Calculated properties

With Boltzmann equation in r²SCAN, with Pb's mass set to 118.7, we obtain for Ag3Pb2Ge3As6 in I-43m (temperature: 300, mass of: Pb, mass: 118.7) an average frequency-normalised phonon broadening at room temperature from Boltzmann transport in r2SCAN with a modified mass for one element of 2.22 %.
Calculations on In4Te2S in Pnnm with r²SCAN+rVV10 yield an average volume per atom of 30 Å^3/atom.
With rev-vdW-DF2, we obtain for Rh2Zn in R-3m a magnetization M of 0.0 μB/atom.
With r²SCAN+U, we obtain for schafarzikite-type NiSb2O4 a bulk modulus B of 65 GPa.